Computed values

wurtzite GaN (P63mc), Fe on Ga's site next to Li on Ga's site, in its lowest form at each charge by DFT-r2SCAN (remark: the spin is unsure; not checked against measurements) => relaxation volume ΔV_rel of the 0 charge state 0.7 Å3, slope of the defect formation energy versus biaxial strain in the (001) plane (tensile positive) for charge state 0 -10 meV/%, strain sensitivity of the defect formation energy under [100] uniaxial tensile stress, signed minimum over orientations (q = 0) -13 meV/%, maximum ∂E_form/∂ε over orientations, uniaxial tension along [100] with lateral relaxation, charge state 0 16 meV/%
α-aluminum(III) oxide, yttrium-on-aluminum substitution complexed with a hafnium-on-aluminum substitution (Y_Al–Hf_Al), global-minimum configuration found for each charge state by DFT-r2SCAN (remark: not checked against measurements) => relaxation volume ΔV_rel of the -1 charge state, Fermi energy at the valence band edge 28.7 Å3, Ω_rel for q = -1 with EF at the conduction-band minimum 20.7 Å3, gradient of formation energy against tensile biaxial strain, (001) plane, charge -1, p-type limit (EF at VBM) -807 meV/%, lowest slope of formation energy vs. tensile strain among defect orientations, uniaxial stress along [100], charge -1, Fermi level at the valence band maximum -326 meV/%, maximum strain derivative of the defect formation energy over orientations, uniaxial tension along [100], charge state -1, Fermi level at the VBM -250 meV/%
4H-carborundum (P63mc, No. 186), interstitial oxygen atom complexed with antisite silicon on the carbon sublattice (O_i–Si_C), global-minimum configuration found for each charge state by DFT-HSE06 (remark: not checked against measurements) => relaxation volume ΔV_rel of the 0 charge state 22.5 Å3, slope of the defect formation energy versus biaxial strain in the (001) plane (tensile positive) for charge state 0 -642 meV/%, strain sensitivity of the defect formation energy under [100] uniaxial tensile stress, signed minimum over orientations (q = 0) -317 meV/%, maximum ∂E_form/∂ε over orientations, uniaxial tension along [100] with lateral relaxation, charge state 0 -173 meV/%
monoclinic hafnium(IV) oxide (P21/c, No. 14), niobium-on-hafnium substitution complexed with a calcium-on-hafnium substitution (Nb_Hf–Ca_Hf), global-minimum configuration found for each charge state by DFT-HSE06 (remark: the pair may not be bound; not checked against measurements) => relaxation volume ΔV_rel of the -3 charge state, Fermi energy at the valence band edge 11.4 Å3, Ω_rel for q = -3 with EF at the conduction-band minimum 11.2 Å3